Computed values

formula; symmetry; system; method; remark; result
MgHfO3; R-3, #148; neutral Mg antisite on the Hf site, 70-atom supercell, elemental reference states; SevenNet-0 (machine-learned potential); -; ΔEf 5.41 eV
HfTiNbN3; P3m1, #156; -; DFT-r2SCAN; -; volume per atom 10.6 A^3/atom
Rh; Fm-3m, #225; substitutional Sn atom, 1 in every 27 substituted; LAK; doubtful: it includes the strain energy of another functional's geometry; energy of substitution -0.62 eV
WPd4 (001) surface; I4/m, #87; 3.8 Å slab; WC; -; work function 4.94 eV
Ca2PtLi; Cm, #8; -; DFT-r2SCAN; -; "unit-cell edge length a 7.367 Å; lattice parameter b 4.249 Å; lattice parameter c 7.478 Å; mass density 4.241 g/cm3; ⟨dNN⟩ 2.760 Å; mean bond length at the Ca site for 6-fold coordination 3.068 Å"
ZrSnS4; P21/m; -; r2SCAN+D3(BJ); -; E_f -1.21 eV per atom
K2ZnBr4; P21/m; -; DFT-r2SCAN; -; "computed largest energy gap near the Fermi level 4.359 eV; computed HOMO-LUMO energy gap ΔEHL 4.359 eV"
HfRuNiSi2 (100) surface; I-4m2, #119; 5.7 Å slab; DFT (LDA); -; computed energy gap 0.00 eV